Simulation summary

Ge_db + H (site back-bonded to three Ge) near the interface of an Al2O3 film on a Ge(001) substrate (0.5 Å above the lower Ge(001)/Al2O3 interface, in the Ge, interface 2) was studied in HISS (remark: one site in one model; shallow levels aren't counted; a lower structure may be missing), where its equilibrium charge state for any Fermi level position in the Ge gap equals 0.00 e. Si-site Ta (TaSi) in β-Si3N4 (P63/m, no. 176) (ground-state configuration in each charge state) was studied in DFT-HSE06 (remark: the spin is unsure; the supercell may bias an open shell's anisotropy; not checked against measurements), where its thermodynamic transition level ε(0/-1) relative to the valence band maximum at a hydrostatic volumetric strain of -1.5% equals 4.343 eV, its thermodynamic transition level ε(0/-1) relative to the valence band maximum at a hydrostatic volumetric strain of +1.5% equals 4.290 eV, its ε(0/-1) − E_VBM at -2% biaxial (001) strain equals 4.430 eV, its ε(0/-1) − E_VBM at +2% biaxial (001) strain equals 4.243 eV, its CTL (0/-1) from the valence band edge at -1% strain, [100] uniaxial loading, most favourable orientation equals 4.315 eV and its CTL (0/-1) from the valence band edge at +1% strain, [100] uniaxial loading, most favourable orientation equals 4.277 eV. Within rev-vdW-DF2, Mo(CH3)Cl2 on the (110) surface of molybdenum (remark: this method missed its lab check; some starts fell apart, so it may be short-lived) is found to have a ΔE_form (ref. Mo(s), CH4(g), HCl(g), H2(g)) of -2.36 eV. Within r²SCAN+rVV10, the etch step (*O)3Si(NH2) + HCl(g) → (*O)3SiCl + NH3(g) (HCl replacing NH2) on α-cristobalite SiO2(101) slab terminated by 4.9 single Si–OH groups per nm² of surface (1.63 nm² supercell) (remark: not checked against measurements) is found to have an E_rxn (non-interacting products minus non-interacting reactants) of -0.19 eV, a reaction energy ΔE_r (free reactants to adsorbed products, desorption excluded) of -0.43 eV and an E_des of the gaseous product of 0.23 eV. the H-transfer step from adsorbed CHOH to the Ru(10-15) surface, CHOH* → COH* + H* was studied in rev-vdW-DF2 (remark: not checked against measurements), where its Δ_rE for separately adsorbed species equals -0.55 eV. The reaction O-H* + Hf(MeCp)2Me2 → O-Hf(MeCp)Me2* + MeCpH (Hf(MeCp)2Me2 = dimethylbis(methylcyclopentadienyl)hafnium) at a full inhibitor layer of butanethiol (bound by BuSH + OH* → C4H9S* + H2O; 3.3 per nm²), less one molecule per cell, on amorphous HfO2 with 6.7 OH per 100 Å² of surface (1.19 nm² periodic slab, gas held at 10 Pa) was studied in transition-state theory on optB88-vdW//r²SCAN+rVV10 (remark: not checked against measurements; an unconfirmed saddle; one patch of a glass that a learned potential made; the separated products may be too high; with estimated vibrations), where its log10(r_net / s⁻¹) per site at 150 °C, competing reactions neglected equals -4.3, its log10(r_net / s⁻¹) per site at 250 °C, competing reactions neglected equals -4.0 and its log10(r_net / s⁻¹) per site at 350 °C, competing reactions neglected equals -3.8. Within DFT-r2SCAN, an O atom (bonded to 1 In, 1 Ga and 1 Zn; 3.45 Å from the defect) at an O vacancy (charge +2; the missing O was bonded to 1 Ga and 2 Zn; nearest metals Zn at 2.6 Å, Zn at 2.8 Å, Zn at 2.9 Å, Ga at 2.9 Å and Ga at 3.5 Å) in non-crystalline InGaZnO4 (remark: such values missed their lab check; a learned potential made the glass) is found to have a ¹⁷O quadrupole coupling C_Q (eQV_zz/h) of 4.48 MHz and an asymmetry parameter η of the electric field gradient tensor of 0.40. Within ωB97M-V/C-PCM//B3LYP-D4, the aqueous cleavage of the Si-O bond of SiH-O at a corner of the cage Si4O6, whose other corners bear H (a cluster model of hydrogen silsesquioxane) by H3PO4 (3 additional explicit water molecules, 1 M etchant, associative mechanism) (remark: this method missed its lab check; the change with temperature is unreliable) is found to have a log₁₀(k_TST/s⁻¹) per bond (80 °C, [etchant] = 1 M) of 3.9 and a log₁₀(k_TST/s⁻¹) per bond (160 °C, [etchant] = 1 M) of 3.6. Within ωB97M-V//r²SCAN+rVV10, the reaction MoCp2H2 → MoH(C5H5)2* + H* (MoCp2H2 = bis(cyclopentadienyl)dihydridomolybdenum) on hydroxylated monoclinic ZrO2(-111), with 4.5 bridging OH per nm² (1.33 nm² cell) (remark: r2SCAN+rVV10 missed its lab check on barriers; includes a rearrangement of the surface) is found to have a barrier height measured from the adsorbed state of 2.57 eV. Within PBEsol on rescaled r²SCAN geometries, a pair of substitutional manganese (replacing copper) and interstitial hydrogen atoms in cubic Cu (Fm-3m, no. 225) (1.93 Å pair in a 108-site cell, 4 host atoms common to both first shells, H–Cu coordination number 5) (remark: not checked against measurements) is found to have a binding energy (positive for attraction) of 0.050 eV. Within HSE06 on r²SCAN+rVV10 geometries, the 6-cation-layer unsupported (112) slab of anatase TiO2 (space group I41/amd) (1 H2O adsorbed on each surface per 29 Å² cell) (remark: the same calculation in r2SCAN+rVV10 missed its lab check) is found to have a surface energy per unit area (mean of both faces, relative to the crystal and free H2O at 0 K) of 0.29 J/m² and an adsorption energy per H2O relative to the bare film (negative if favorable) of -1.059 eV. Within DFT-r2SCAN, the Ta_Si substitutional defect at the Σ11 (113) symmetric [1-10]-tilt grain boundary in fluorite CoSi2 (solute at the Si site with the most free volume, 1 atom per 0.94 nm²) (remark: not checked against measurements) is found to have an E_seg vs. substitutional solute in bulk CoSi2 (E_seg < 0: segregation favored) of 0.47 eV.